First-principles data

optB88-vdW predicts that Pt2SnSe6 (space group P-3m1, trigonal) (remark: doubtful: it includes the strain energy of another functional's geometry) has a formation energy per atom of -0.32 eV/atom.
DFT (PBEsol) gives Br substituting for O (site 2 of 3) in NaLaZr2O6 (space group Imm2) (1 in 18) a substitutional energy of 4.70 eV.
DFT (PBE) predicts that a Sn-for-In substitution in GaIn2P3 (space group Imm2, orthorhombic) (1 in 10) has a calculated width of the largest electronic gap close to EF of 0.511 eV and a calculated gap between the highest occupied and lowest unoccupied levels of 0.000 eV.
DFT (PBE) predicts that a Si-for-As substitution in ThCr2Si2-type Ru2BaAs2 (1 in 10) has a DOS within ~0.4 eV of EF of 0.409 states/eV per atom.